Calculated properties

the study of adsorption in HSE06+D4 (starting from r²SCAN's structures) run on bixbyite In2O3 (Ia-3), (111) surface, slab: large finished: adsorption energy E_ads of NH3 calculated using HSE06 with the D4 dispersion correction = -1.02 eV